First-principles data

With DFT-r2SCAN, we obtain for AgCuIn₄ (I422) a density of states within about 0.2 eV of the Fermi level of 0.395 states/eV per atom.

Calculations on InGaS₂Te (Imm2) with DFT-HSE06 yield a computed smallest direct gap of 2.696 eV.

Calculations on AlInGa4As6 (Cm) with DFT-PBEsol yield a mean electron effective mass of 0.03 electron masses.

Calculations on a neutral Cd vacancy in wurtzite CdSe (P63mc) (36-atom cell, Cd-rich) with LAK (remark: doubtful: it includes the strain energy of another functional's geometry) yield a formation energy of 3.92 eV.

Calculations on an In substitutional on Ga (In(Ga)) in GaAlPAs (Pmm2) (on 1 of 8 sublattice sites) with DFT (LDA) yield a computed widest gap near the Fermi level of 1.141 eV and a computed gap between filled and empty levels of 1.141 eV.

With PET-OMat-S (machine-learned potential), we obtain for a Sc substitutional on Hf (Sc(Hf)) in Cu3Au-type HfIr₃ (on 1 of 8 sublattice sites) a substitution energy of 0.79 eV.

With RPBE, we obtain for the (100) surface of TiAl2 (Cmmm) (9.8 Å film) a density of states within about 0.2 eV of the Fermi level of 0.674 states/eV per atom.

Calculations on an ultrathin sheet of Sb₂STe₂ (R3m) (3 layers thick) with PBE+D3(BJ) (remark: doubtful) yield an electron affinity of 3.94 eV.

With DFT-PBEsol, we obtain for a neutral Ge-on-Si antisite in zinc-blende SiGe (F-43m) (32-atom cell, Si-rich) (remark: doubtful) a formation energy of -0.09 eV.

With SCAN, we obtain for an ultrathin sheet of SnBiSbTe₄ (R3m) (2 layers thick) an ionization potential of 4.88 eV.

Calculations on GeSc₂SeTe₃ (Imm2) with DFT-PBE yield a lattice constant a of 5.810 Å, a lattice constant b of 5.888 Å, a lattice constant c of 11.50 Å, a density of 5.270 g/cm³, a mean distance to the nearest neighbour of 2.780 Å and a shortest distance between two atoms of 2.578 Å.

Calculations on Al₂GaP₃ (Cmc2₁) with DFT-PBE yield a density of 2.873 g/cm³, a mean distance to the nearest neighbour of 2.380 Å, a lattice constant a of 11.65 Å, a lattice constant b of 6.727 Å, a lattice constant c of 6.387 Å and a mean distance from Ga to its 4 nearest neighbours of 2.388 Å.